{"compound": "C1 Ge1 Sn2", "space_group": "P3m1", "method": "GGA-PBE", "crystal density [g cm⁻³]": 5.886, "nearest-neighbor distance averaged over all atoms [Å]": 2.349, "length of lattice vector a [Å]": 3.953, "unit-cell parameter c [Å]": 6.712, "mean first-shell distance ⟨R⟩ for the Sn site [Å]": 2.329}